DFT results

PBEsol ΔSCF on r²SCAN+rVV10 geometries predicts that a surface O atom (bonded to H and Hf, and to In of the adsorbate; 0.1 Å above the adsorbate-free surface's top heavy atom) beside intact adsorbed InCl3 on HfO2(-111) (monoclinic, hydroxylated, 2.3 terminal OH nm⁻² + 2.3 bridging OH nm⁻²) (at a coverage of 0.76/nm²) (remark: its lab check passed, but had no case like this) has an O 1s core ionization energy (relative to the vacuum level of the surface with no adsorbate, calibrated using one experimental peak) of 536.69 eV and a ΔBE(O 1s) vs. the substrate peak of 1.34 eV.

r²SCAN+rVV10 gives Si2Cl6 adsorbate on the clean (111) surface of palladium (not dissociated, surface concentration 0.95E14 cm-2) (remark: at best metastable, as a reacted form is lower in r2SCAN+rVV10) a shortest bond from adsorbate Cl to surface Pd of 2.75 Å, a largest change in silicon-silicon bond length on adsorption of 0.036 Å and a largest adsorption-induced change in Si-Cl bond length of 0.017 Å.

PBEsol on HSE06 geometries predicts that the Al_Zr–La_Zr pair in HfZrO4 (space group No. 7) (polar orthorhombic phase, Hf and Zr in alternate (001) planes, charge -1, spin 1/2, about C1 symmetry, nucleus: La with 8 O at 2.31 to 2.90 Å, part of the defect, 4.48 Å from the atom with the most spin) (remark: this charge is never the stable one; the isotropic part lacks core polarization) has an isotropic HFCC for lanthanum-139 of 61.0 MHz and a lanthanum-139 axial hyperfine parameter b (with A∥ = a + 2b) of 26.2 MHz.

r²SCAN gives NiAl (space group No. 221) (constant hydrostatic P = −2 GPa, tension ∥ [100], other σij relaxed, σ and ε referenced to the state under P alone) (remark: past the first instability in r2SCAN) a H(ε = 40%) − H(ε = 0) in tension of 331.1 meV atom⁻¹, a H(ε = 42.5%) − H(ε = 0) in tension of 379.8 meV atom⁻¹, a H(ε = 45%) − H(ε = 0) in tension of 431.9 meV atom⁻¹, a H(ε = 47.5%) − H(ε = 0) in tension of 486.7 meV atom⁻¹, a H(ε = 50%) − H(ε = 0) in tension of 543.9 meV atom⁻¹ and a H(ε = 52.5%) − H(ε = 0) in tension of 602.9 meV atom⁻¹.